Within r²SCAN, V$_{6}$CN in No. 15 is found to have an E$_{f}$ of -0.58 eV per atom.
Within HSE06+D3, In$_{2}$O$_{2}$NH$_{2}$Cl in No. 4 is found to have an E$_{f}$ of -0.96 eV per atom.
RuNiW$_{2}$ in No. 139 was studied in r²SCAN, where its E$_{f}$ equals 0.04 eV per atom.
Within PBE0, MgBe$_{2}$P$_{2}$O$_{8}$ in No. 147 is found to have an E$_{f}$ of -2.69 eV per atom.
Li7Ho2Ir4B6 in P4/mbm was studied in GGA-PBEsol, where its E$_{f}$ equals -0.29 eV per atom.
BaTa10W12As4 in P4/mmm was studied in r2SCAN+rVV10, where its E$_{f}$ equals -0.28 eV per atom.
ZnCu$_{23}$As$_{7}$PoS$_{32}$ in No. 8 was studied in r2SCANh, where its E$_{f}$ equals -0.30 eV per atom.
Te$_{3}$SO$_{12}$ in No. 2 was studied in r2SCAN+D4, where its E$_{f}$ equals -1.02 eV per atom.
Within r²SCAN, AlIr$_{3}$FeLi in No. 156 is found to have an E$_{f}$ of -0.50 eV per atom.
SnBi$_{2}$Sr$_{5}$O$_{12}$ in No. 14 was studied in r²SCAN, where its E$_{f}$ equals -2.25 eV per atom.
Within r²SCAN, Nb$_{7}$S$_{3}$ in No. 12 (no spin) is found to have an E$_{f}$ of -0.62 eV per atom.
Within r²SCAN, BiNaS$_{2}$ in No. 227 is found to have an E$_{f}$ of -0.88 eV per atom.